Task: estimate the r2SCAN+rVV10 result for SbNbO4 (space group Cmc21).
Answer: median optical excitation energy 6.385 eV

Q: What does HSE06 hybrid DFT give for SrCaTi2O6 (space group P4/mmm, #123) (2/2 SL)?
A: The median optical excitation energy is 8.497 eV.

Q: What does DFT (PBEsol) give for cesium cyanide (space group R3m, #160)?
A: The median optical excitation energy is 10.25 eV.

Q: What does HSE06+BSE give for beta-RbCuC2?
A: The median optical excitation energy is 3.978 eV.